We ran r2SCAN meta-GGA on MoRh2Al (space group P4/mmm) and found that its second-order elastic constant C13 is 185.0 GPa, its second-order elastic constant C33 is 371.7 GPa, its second-order elastic constant C44 is 172.3 GPa, its polycrystalline Poisson's ratio ν (Hill average) is 0.261, its longitudinal acoustic velocity (polycrystalline average) is 6.711 km/s and its S-wave velocity of the polycrystalline material is 3.815 km/s.
When ordered AlAs₀.₇₅Sb₀.₂₅ (space group No. 115) is calculated with GGA-PBEsol, the second-order elastic constant C13 is 50.30 GPa, the second-order elastic constant C33 is 98.29 GPa, the second-order elastic constant C44 is 46.11 GPa, the polycrystalline Poisson's ratio ν (Hill average) is 0.271, the calculated Vickers hardness (empirical relation) is 5.450 GPa and the longitudinal acoustic velocity (polycrystalline average) is 5.441 km/s.
When CoRu3Ni4 (space group P4/mmm) is calculated with r2SCAN meta-GGA (remark: doubtful: the cell isn't fully relaxed), the second-order elastic constant C13 is 240.7 GPa, the second-order elastic constant C33 is 255.8 GPa, the second-order elastic constant C44 is 169.6 GPa, the largest local magnetic moment (spin contribution) is 2.039 μB, the polycrystalline Poisson's ratio ν (Hill average) is 0.377 and the longitudinal acoustic velocity (polycrystalline average) is 5.652 km/s.
We ran r2SCAN meta-GGA on Fe6SbSi (space group P4/mmm) (remark: doubtful: it relaxed to a cell whose proportions differ from the given one's by over 8%) and found that its second-order elastic constant C13 is 134.4 GPa, its second-order elastic constant C33 is 112.6 GPa, its second-order elastic constant C44 is 108.9 GPa, its largest local magnetic moment (spin contribution) is 2.792 μB, its polycrystalline Poisson's ratio ν (Hill average) is 0.358 and its longitudinal acoustic velocity (polycrystalline average) is 4.500 km/s.
We ran GGA-PBEsol on CdTiWO₆ (space group No. 149) and found that its second-order elastic constant C13 is 76.28 GPa, its second-order elastic constant C33 is 135.0 GPa, its second-order elastic constant C44 is 38.28 GPa, its polycrystalline Poisson's ratio ν (Hill average) is 0.323, its longitudinal acoustic velocity (polycrystalline average) is 5.437 km/s and its S-wave velocity of the polycrystalline material is 2.778 km/s.
We ran r2SCAN meta-GGA on Mn₂CoPt₉ (space group No. 164) (remark: not the ground state) and found that its second-order elastic constant C13 is 156.8 GPa, its second-order elastic constant C33 is 372.0 GPa, its second-order elastic constant C44 is 71.45 GPa, its largest local magnetic moment (spin contribution) is 4.139 μB, its polycrystalline Poisson's ratio ν (Hill average) is 0.334 and its longitudinal acoustic velocity (polycrystalline average) is 4.396 km/s.
We ran GGA-PBEsol on Ca₄CoCuAg₂N₂ (space group No. 139) and found that its second-order elastic constant C13 is 44.01 GPa, its second-order elastic constant C33 is 195.0 GPa, its second-order elastic constant C44 is 36.08 GPa, its largest local magnetic moment (spin contribution) is 1.080 μB, its polycrystalline Poisson's ratio ν (Hill average) is 0.269 and its longitudinal acoustic velocity (polycrystalline average) is 5.080 km/s.
We ran GGA-PBEsol on ZnSiN₂ (space group No. 156) and found that its second-order elastic constant C13 is 92.76 GPa, its second-order elastic constant C33 is 404.8 GPa, its second-order elastic constant C44 is 73.74 GPa, its polycrystalline Poisson's ratio ν (Hill average) is 0.281, its longitudinal acoustic velocity (polycrystalline average) is 8.031 km/s and its S-wave velocity of the polycrystalline material is 4.429 km/s.
We ran BEEF-vdW on Mg₃P₂ (space group No. 164) and found that its second-order elastic constant C13 is 29.49 GPa, its second-order elastic constant C33 is 102.7 GPa, its second-order elastic constant C44 is 29.64 GPa, its polycrystalline Poisson's ratio ν (Hill average) is 0.305, its longitudinal acoustic velocity (polycrystalline average) is 6.565 km/s and its S-wave velocity of the polycrystalline material is 3.478 km/s.
When NaSrP (space group P4/nmm) is calculated with GGA-PBEsol, the second-order elastic constant C13 is 15.67 GPa, the second-order elastic constant C33 is 44.62 GPa, the second-order elastic constant C44 is 4.52 GPa, the polycrystalline Poisson's ratio ν (Hill average) is 0.314, the longitudinal acoustic velocity (polycrystalline average) is 4.097 km/s and the S-wave velocity of the polycrystalline material is 2.135 km/s.
When MgZn₂Se₃ (space group No. 119) is calculated with GGA-PBEsol, the second-order elastic constant C13 is 49.15 GPa, the second-order elastic constant C33 is 79.45 GPa, the second-order elastic constant C44 is 29.58 GPa, the polycrystalline Poisson's ratio ν (Hill average) is 0.330, the longitudinal acoustic velocity (polycrystalline average) is 4.394 km/s and the S-wave velocity of the polycrystalline material is 2.212 km/s.
We ran GGA-PBEsol on TaIrPtNi (space group No. 119) and found that its second-order elastic constant C13 is 230.9 GPa, its second-order elastic constant C33 is 442.8 GPa, its second-order elastic constant C44 is 156.8 GPa, its polycrystalline Poisson's ratio ν (Hill average) is 0.305, its longitudinal acoustic velocity (polycrystalline average) is 5.062 km/s and its S-wave velocity of the polycrystalline material is 2.682 km/s.
We ran HSE06 hybrid DFT on MoNiGe (space group P-6m2) and found that its second-order elastic constant C13 is 140.5 GPa, its second-order elastic constant C33 is 382.1 GPa, its second-order elastic constant C44 is 100.0 GPa, its polycrystalline Poisson's ratio ν (Hill average) is 0.348, its longitudinal acoustic velocity (polycrystalline average) is 5.923 km/s and its S-wave velocity of the polycrystalline material is 2.861 km/s.
When SrZnO2 (space group P3121) is calculated with GGA-PBEsol, the second-order elastic constant C13 is 73.88 GPa, the second-order elastic constant C33 is 131.9 GPa, the second-order elastic constant C44 is 32.52 GPa, the polycrystalline Poisson's ratio ν (Hill average) is 0.362, the longitudinal acoustic velocity (polycrystalline average) is 5.251 km/s and the S-wave velocity of the polycrystalline material is 2.439 km/s.
When Ti₂Hg (space group No. 139) is calculated with GGA-PBEsol, the second-order elastic constant C13 is 99.61 GPa, the second-order elastic constant C33 is 158.3 GPa, the second-order elastic constant C44 is 71.57 GPa, the polycrystalline Poisson's ratio ν (Hill average) is 0.342, the longitudinal acoustic velocity (polycrystalline average) is 4.342 km/s and the S-wave velocity of the polycrystalline material is 2.126 km/s.
When BiInF₆ (space group No. 148) is calculated with r2SCAN meta-GGA, the second-order elastic constant C13 is 14.28 GPa, the second-order elastic constant C33 is 47.38 GPa, the second-order elastic constant C44 is 28.42 GPa, the polycrystalline Poisson's ratio ν (Hill average) is 0.059, the longitudinal acoustic velocity (polycrystalline average) is 2.305 km/s and the S-wave velocity of the polycrystalline material is 1.578 km/s.
We ran HSE06 hybrid DFT on Cs₂CdCl₂Br₂ (space group No. 139) and found that its second-order elastic constant C13 is 8.75 GPa, its second-order elastic constant C33 is 26.39 GPa, its second-order elastic constant C44 is 3.79 GPa, its polycrystalline Poisson's ratio ν (Hill average) is 0.308, its longitudinal acoustic velocity (polycrystalline average) is 2.506 km/s and its S-wave velocity of the polycrystalline material is 1.320 km/s.
When Al8PAs3Sb4 (space group R3m) is calculated with GGA-PBEsol, the second-order elastic constant C13 is 33.90 GPa, the second-order elastic constant C33 is 123.8 GPa, the second-order elastic constant C44 is 28.96 GPa, the polycrystalline Poisson's ratio ν (Hill average) is 0.272, the calculated Vickers hardness (empirical relation) is 5.048 GPa and the longitudinal acoustic velocity (polycrystalline average) is 5.241 km/s.
We ran GGA-PBEsol on Fr2AgYBr2Cl4 (space group I4/mmm) and found that its second-order elastic constant C13 is 20.81 GPa, its second-order elastic constant C33 is 47.32 GPa, its second-order elastic constant C44 is 8.17 GPa, its polycrystalline Poisson's ratio ν (Hill average) is 0.347, its longitudinal acoustic velocity (polycrystalline average) is 2.853 km/s and its S-wave velocity of the polycrystalline material is 1.379 km/s.
When ordered Li₂S₀.₅Se₀.₅ (space group No. 123) is calculated with GGA-PBEsol, the second-order elastic constant C13 is 19.35 GPa, the second-order elastic constant C33 is 76.87 GPa, the second-order elastic constant C44 is 30.82 GPa, the polycrystalline Poisson's ratio ν (Hill average) is 0.190, the longitudinal acoustic velocity (polycrystalline average) is 5.761 km/s and the S-wave velocity of the polycrystalline material is 3.564 km/s.
We ran r2SCAN meta-GGA on MgGa₂Ge (space group No. 123) (remark: doubtful: it relaxed to a cell whose proportions differ from the given one's by over 8%) and found that its second-order elastic constant C13 is 45.03 GPa, its second-order elastic constant C33 is 76.68 GPa, its second-order elastic constant C44 is 4.58 GPa, its intraband plasma frequency ωp (isotropic average) is 10.22 eV, its basal-plane Drude plasma energy ħω_p is 9.498 eV and its bare c-axis plasma frequency ωp,c is 11.52 eV.
We ran GGA-PBEsol on KIn₄I₅ (space group No. 87) and found that its second-order elastic constant C13 is 3.53 GPa, its second-order elastic constant C33 is 43.75 GPa, its second-order elastic constant C44 is 2.51 GPa, its polycrystalline Poisson's ratio ν (Hill average) is 0.326, its longitudinal acoustic velocity (polycrystalline average) is 2.344 km/s and its S-wave velocity of the polycrystalline material is 1.192 km/s.
When AgCd₂Ga (space group No. 160) is calculated with GGA-PBEsol, the second-order elastic constant C13 is 61.51 GPa, the second-order elastic constant C33 is 116.9 GPa, the second-order elastic constant C44 is 21.83 GPa, the polycrystalline Poisson's ratio ν (Hill average) is 0.400, the longitudinal acoustic velocity (polycrystalline average) is 3.244 km/s and the S-wave velocity of the polycrystalline material is 1.322 km/s.
We ran HISS on Rb₅NaO₂Te (space group No. 123) and found that its second-order elastic constant C13 is 15.53 GPa, its second-order elastic constant C33 is 28.54 GPa, its second-order elastic constant C44 is 5.26 GPa, its polycrystalline Poisson's ratio ν (Hill average) is 0.333, its longitudinal acoustic velocity (polycrystalline average) is 3.041 km/s and its S-wave velocity of the polycrystalline material is 1.520 km/s.